First-principles data

Crystal & Symmetry & Case & Theory & Calculated widest gap in the density of states around E_F [eV] & Calculated HOMO-LUMO gap [eV] \\
\hline
CdZn2S2Te & Imm2 & P dopant on a Te site (P_Te), 1 in every 5 substituted & LDA & 0.236 & 0.000 \\